Simulation summary

Within HSE06 on r2SCAN geometries, an In atom (neighbours O at 2.08, 2.12, 2.21, 2.24, 2.28 and 2.31 Å; nearest metal In at 3.17 Å; 5.89 Å from the defect) at an O vacancy holding one H (charge 0; as H on metal; the missing O was bonded to 1 In, 1 Ga and 2 Zn; nearest metals Ga at 1.8 Å, Zn at 2.1 Å, In at 2.4 Å, Zn at 2.6 Å and Ga at 2.6 Å) in amorphous InGaZnO4 (cooled at 270 K/ps) (remark: a learned potential made the glass; this form is never the stable one in HSE06) is found to have a net s spin on the atom (in its PAW sphere) of 0.002 electrons, a net p spin on the atom (in its PAW sphere) of 0.001 electrons and a net d spin on the atom (in its PAW sphere) of 0.001 electrons.